First-principles data

α-cristobalite SiO2(101) with a single-silanol density of 4.9 nm⁻², band of the Hf-H stretch of HfH bonded to five C, N and O (one mode per cell) at the reacting site after the step O-Hf(C5H5)(NMe2)2* → O-HfH(C5H5)(NMe2)* + MeN=CH2 (earlier: HfCp(NMe2)3 binds at O-H and loses NMe2 as HNMe2), slab model with a cell area of 1.6 nm² by r²SCAN+rVV10 (remark: the product may have lower forms) => d_avg of the bonds involved in the stretching mode 1.894 Å, longitudinal Cartesian force constant between the bonded atoms 8.7 eV/Å²
β-Si3N4(0001) with 6.0 NH2/nm² and 6.0 NH/nm², band of the C-C stretch of CH bonded to two C and Hf (mixed with the skeletal bend at Hf bonded to five C and three N; the lower in wavenumber of 2 such; one mode per cell) at the reacting site after the step N-H* + HfCp(NMe2)3 → N-Hf(C5H5)(NMe2)2* + HNMe2, slab model with a cell area of 1.5 nm² by rev-vdW-DF2 (remark: the product may have lower forms) => d_avg of the bonds involved in the stretching mode 1.420 Å
hydroxylated α-Al2O3(0001) surface with 15.3 bridging OH groups per nm², band of the O-H stretch of hydrogen-bonded OH bonded to two Al (one mode per cell) at the reacting site before the step O-MoF5* + H2O → O-MoF4(OH)* + HF (earlier: MoF6 binds at O-H and loses F as HF), slab model with a cell area of 1.4 nm² by DFT (PBEsol) => d_avg of the bonds involved in the stretching mode 0.970 Å
hydroxylated (001)-oriented monoclinic HfO2 surface with 7.6 × 10¹⁴ bridging OH/cm², band of the antisymmetric C-H stretch of CH3 bonded to Si (6 modes per cell) at the reacting site after the step O-H* + SiMe3(NMe2) → O-SiMe3* + HNMe2, slab model with a cell area of 1.1 nm² by r²SCAN+rVV10 (remark: the product may have lower forms) => d_avg of the bonds involved in the stretching mode 1.095 Å, longitudinal Cartesian force constant between the bonded atoms 29.9 eV/Å²
fully passivated Si(100)-2×1 with one NH2 on each dimer atom along one side of the row and one H on each along the other, band of the Si-H stretch of SiH bonded to three Si (2 modes per cell) at the reacting site after the step N-H* + MoO2Cl2 → N-MoO2Cl* + HCl, slab model with a cell area of 1.2 nm² by rev-vdW-DF2 (remark: the product may have lower forms) => d_avg of the bonds involved in the stretching mode 1.504 Å
Ge(100)-(2×1)-H phase with all dimers doubly occupied as H–Ge–Ge–H, band of the Ge-H stretch of GeH bonded to three Ge (4 modes per cell) at the reacting site after the step Ge-H* + Hf(NEtMe)4 → Ge-Hf(NEtMe)3* + HNEtMe, slab model with a cell area of 1.3 nm² by DFT (PBEsol) (remark: the product may have lower forms) => d_avg of the bonds involved in the stretching mode 1.554 Å
bare Ru(0001) surface, band of the antisymmetric C-H stretch of CH3 bonded to three Ru (one mode per cell) at the reacting site before the step Me* + H* → CH4 (earlier: CH4 dissociates at a bond to H), slab model with a cell area of 1.0 nm² by DFT (PBEsol) => d_avg of the bonds involved in the stretching mode 1.141 Å
AlN(10-10) surface with each top-layer Al capped by one NH2 and each top-layer N by one H, band of the antisymmetric Si-C stretch of CH3 bonded to Si (mixed with the rock of CH3 bonded to Si; one mode per cell) at the reacting site after the step N-H* + SiMe3(NMe2) → N-SiMe3* + HNMe2, slab model with a cell area of 0.9 nm² by DFT (PBEsol) (remark: the product may have lower forms) => d_avg of the bonds involved in the stretching mode 1.879 Å
otherwise H-covered Si0.25Ge0.75(001)-2×1, band of the Si-Si stretch of SiH3 bonded to Si (mixed with the motion of the slab's own bonds; 2 modes per cell) at the reacting site after the step Si2H6(g) → SiH3* + SiH3* (at the two atoms of one dimer (bare Si and bare Si)), 2.5 nm² cell by rev-vdW-DF2 (remark: the product may have lower forms) => d_avg of the bonds involved in the stretching mode 2.344 Å